We ran SevenNet-0 (machine-learned potential) on LiSr2AuO4 (P4/mmm) and found that its formation energy is -1.91 eV per atom.
We ran HSE06 on the cesium sodium selenide CsNaSe (P-6m2) and found that its bulk modulus is 17 GPa.
We ran HSE06 on InMg intermetallic (P4/mmm) and found that its formation energy is -0.12 eV per atom.
We ran r2SCAN on ScGaO2Se (P4mm) and found that its lattice constant a is 3.643 Å, its lattice constant c is 5.671 Å, its density is 4.978 g/cm³, its mean distance to the nearest neighbour is 2.075 Å and its mean distance from Sc to its 4 nearest neighbours is 2.130 Å.
We ran r2SCAN on Cd5S2Se3 (R3m) (-0.5% biaxial strain in the (0001) plane) and found that its lowest optical phonon at the zone centre (negative if imaginary) is 24.59 cm⁻¹.
We ran r2SCAN on CdY2SiO6 (R-3) and found that its electron effective mass is 0.48 electron masses.
We ran mBEEF on the scandium tin antimonide Sc2SnSb (R-3m) and found that its formation energy is -0.73 eV per atom.
When the rubidium potassium magnesium hydride RbKMgH4 (I4mm) is calculated with PBEsol, the bulk modulus is 22 GPa.
When the hafnium zirconium tin telluride HfZrSnTe6 (P3m1) is calculated with LDA, the density of states within about 0.2 eV of the Fermi level is 0.365 states/eV per atom.
When Hf2TiRh3 intermetallic (P4/mmm) is calculated with r2SCAN, the volume is 16.3 Å³ per atom.
We ran r2SCAN on the sodium indium gallium hydride Na2InGaH4 (Amm2) (+1.6% uniaxial strain along [001]) and found that its longest distance from Na to its first shell of neighbours is 2.605 Å and its mean transverse strain is -0.174 %.
When BeSiP2 (Pna21) is calculated with HISS, the transverse speed of sound in a polycrystal is 5.676 km/s and the elastic Debye temperature is 733.0 K.
When ordered Ga0.25Al0.75 (Cmmm) is calculated with HSE06, the calculated band gap is 0.00 eV.
We ran LDA on RuRhPt2 (P4/mmm) (remark: without LO-TO splitting) and found that its highest zone-center phonon is 219 cm⁻¹.
We ran r2SCAN on B11 TiAu (P4/nmm) and found that its bulk modulus is 156 GPa.
We ran r2SCAN on the calcium indium lead chloride CaIn2PbCl6 (R3) and found that its hole mass (harmonic mean over directions) is 2.677 m_e.
When Hf2Se4IBr3 (P1) is calculated with r2SCAN+D3(BJ), the mean distance from Br to its 2 nearest neighbours is 2.762 Å.
We ran PBEsol on Mg3ZnO2S2 (Pmm2) and found that its highest zone-centre vibration of the computed cell is 603.8 cm⁻¹.
We ran r2SCAN on AgAuSn intermetallic (F-43m) and found that its formation energy is -0.05 eV per atom.
We ran OFR2 on AgGePSe (R3m) and found that its calculated band gap is 0.00 eV.
We ran HSE06 on wurtzite MgTe and found that its calculated band gap is 3.31 eV. Experimentally, it has a band gap of 3.49 eV (β, wurtzite, direct).
We ran r2SCAN on SrYIn4 intermetallic (I-4m2) (remark: doubtful: two programs disagree under PBEsol) and found that its density is 5.946 g/cm³.
We ran HSE06 on ordered HfSi0.5Ge0.5 (Amm2) (on the lattice of Ti2SiGe) and found that its calculated band gap is 0.00 eV.
We ran MACE-MPA-0 (machine-learned potential) on the magnesium tantalum oxide MgTa2O6 (Imm2) and found that its formation energy is -2.98 eV per atom.